First-principles data

Formula & System & Functional & Remark & Bader charge on the attacked Ge atom [e] & Bader effective charge of the departing Se atom [e] & QTAIM charge of the molecule's O atom [e] & AIM charge on the hydrogen atom being transferred [e] \\
\hline
amorphous GeSe2 & reaction Ge-Se + H2O → Ge-OH + H-Se of one molecule with one Ge-Se bond, at one 2.41 Å bond picked for a low transition state, with the attacked Ge bonded to 4 Se, and the leaving Se to 2 Ge at an angle of 108° to the bond, in the product & r2SCAN+rVV10 & a learned potential made the glass & 1.33 & -0.26 & -1.24 & 0.07 \\